* SnPb5S6 (P-31m): HISS average volume per atom 27 Å^3/atom
* ordered Sn₀.₅Ge₀.₅S₂ (I4̄), biaxial ε_∥ = +4.5%, (100) plane: PET-OMAD-S (machine-learned potential) average volume per atom 27 Å^3/atom